Simulation summary

Formula, Case, Method, Remark, Result
clean TiN(100) surface, "one impact of a neutral 25 eV Ar atom, incident along the normal, aimed at a point 0.1 Å from the middle of the widest gap between the top atoms, on a line that passes 1.40 Å from N at the top and 1.58 Å from N at the top, slab at 0 K, depths below the host's highest atom, negative above it", r²SCAN molecular dynamics, "one trajectory, not a mean", depth of the incident particle at 37.1 fs -0.56 Å; depth of the incident particle at 78.8 fs -0.88 Å; depth of the incident particle at 101.3 fs -1.54 Å; depth of the incident particle at 118.1 fs -2.15 Å; depth of the incident particle at 149.3 fs -3.47 Å; depth of the incident particle at 163.5 fs -4.10 Å
tungsten (110) after deposition of 14.2 O per nm² onto the bare surface, "one impact of a neutral 15 eV Ar atom, incident along the normal, on a line that passes 1.43 Å from O 1.2 Å above the top and 1.75 Å from O 1.2 Å above the top, slab at 0 K, depths below the host's highest atom, negative above it", r²SCAN molecular dynamics, "one trajectory, not a mean", depth of the incident particle at 1.3 fs -4.23 Å; depth of the incident particle at 8.9 fs -3.58 Å; depth of the incident particle at 16.6 fs -2.94 Å; depth of the incident particle at 26.2 fs -2.24 Å; depth of the incident particle at 43.8 fs -1.62 Å; depth of the incident particle at 45.7 fs -1.62 Å